DFT results

r2SCAN run on YPtSi (P2₁3) finished: ΔHf = -1.2 eV atom⁻¹
r²SCAN+rVV10 run on Ba₂Cu₂ThSe₅ (C2/m) finished: ΔHf = -1.7 eV atom⁻¹
r²SCAN+U run on CsNiF4 (I41/a) finished: ΔHf = -2.2 eV atom⁻¹
PBE run on CuBrCl₅ (P1̄) finished: ΔHf = -0.2 eV atom⁻¹
HSEsol run on CuGaBr4 (P-42c) finished: ΔHf = -0.8 eV atom⁻¹
r2SCAN run on BaMo₂As₂ (I4/mmm) finished: ΔHf = -0.6 eV atom⁻¹
r²SCAN+U run on FeB₂O₄ (P1̄) finished: ΔHf = -2.3 eV atom⁻¹
r2SCAN run on TiNb2Bi (Ama2) finished: ΔHf = -0.1 eV atom⁻¹